DFT results

rhombohedral ZrTi₆Ge₄(0001) (R-3m), 7.0 Å film by r2SCAN+SOC → workfunction 4.61 eV
tetragonal YAu₂Ga₂(100) (P4/nmm), 6.4 Å film by r2SCAN+SOC → workfunction 4.34 eV
TaNb8 (I4/mmm), (100) surface, 9.8 Å film by r2SCAN+SOC → workfunction 3.56 eV
cubic CaPdBi(110) (F-43m), 4.7 Å film by MS-PBEl → workfunction 3.16 eV
tetragonal Sc₅ZrAu₄(110) (P4/mmm), 9.4 Å film by HISS → workfunction 3.60 eV
MnCu3Al4 (P4/mmm), (110) surface, 10.3 Å film by HISS → workfunction 4.46 eV
TaNbWMo, thin film exposing the (110) face, about 9 Å thick by WC → workfunction 4.91 eV
BaSnCuSe₃, thin film exposing the (001) face, about 9 Å thick (on the ordered crystal's own axes), with Te for the outermost Se by DFT-LDA → workfunction 5.11 eV
HfGa2-type TiAl₂(001), 12.1 Å film by WC → workfunction 4.31 eV
V2Se3 (Cm), (010) surface, 15.5 Å film by DFT (PBEsol) → workfunction 4.75 eV
Hf2CrN3 (Immm), (001) surface, 18.4 Å film by HSEsol → workfunction 3.84 eV
hexagonal HfCuZn(11-20) (P-6m2), 8.6 Å film by r2SCAN+SOC → workfunction 4.51 eV
orthorhombic LaAuGaAl₂(100) (Imm2), 6.5 Å film by WC → workfunction 3.63 eV
HfGaAl (P4/nmm), (100) surface, 5.8 Å film by DFT (PBEsol) → workfunction 4.18 eV
cubic PuTe(110) (Fm-3m), 6.5 Å film by DFT-LDA → workfunction 3.25 eV
Nb₈Pt, thin film exposing the (110) face, about 14 Å thick, with Ta for the outermost Nb by SOGGA → workfunction 4.80 eV
triclinic Ag₈Cu(010) (P-1), 9.7 Å film by DFT (PBEsol) → workfunction 4.35 eV
ordered Ba₀.₅Sr₀.₅, thin film exposing the (10-10) face, about 11 Å thick, with Eu for the outermost Ba by DFT (PBEsol) → workfunction 2.60 eV
ordered HfS₀.₅Se₁.₅, As at the S position in a sheet, 25% As by HSE06 hybrid DFT (remark: doubtful) → workfunction 6.18 eV
orthorhombic Ag₂ClF₂(001) (Fddd), 9.5 Å film by r2SCAN meta-GGA → workfunction 6.53 eV
TaSnSe2 (P-6m2), (11-20) surface, 10.2 Å film by rVV10 → workfunction 4.30 eV
tetragonal Fe₄CoSi(101) (P4/mmm), 10.6 Å film by HISS → workfunction 3.74 eV
orthorhombic MnFe₃Co(100) (Imm2), 4.8 Å film by DFT (PBEsol) (remark: doubtful: the cells may differ in a second way, such as a distortion that only some of them made, so their differences needn't come from the stated change) → workfunction 4.12 eV
orthorhombic WTiSi₂(100) (Pmn2₁), 4.0 Å film by DFT-LDA → workfunction 4.58 eV
monoclinic Sr₈RhAu₂(110) (C2/m), 7.6 Å film by rev-vdW-DF2 → workfunction 2.80 eV
hexagonal Sc₆PtTe₂(10-10) (P-62m), 13.4 Å film by r2SCAN+SOC → workfunction 3.33 eV
orthorhombic Zr₂TiN(010) (Immm), 4.1 Å film by DFT (PBEsol) → workfunction 3.26 eV
Ir2Rh (I41/amd), (001) surface, 22.9 Å film by HSE06 hybrid DFT → workfunction 5.42 eV
tetragonal ScHf₄Rh₅(101) (P4/mmm), 6.3 Å film by HSE06 hybrid DFT → workfunction 3.89 eV
hexagonal Zr₆CuTe₂(10-10) (P-62m), 19.7 Å film by optB88-vdW → workfunction 3.83 eV
orthorhombic CoPt₅(010) (Cmmm), 11.6 Å film by HSE06 hybrid DFT → workfunction 5.43 eV
orthorhombic Yb₃Co(100) (Pnma), 10.7 Å film by r2SCAN+rVV10 → workfunction 2.92 eV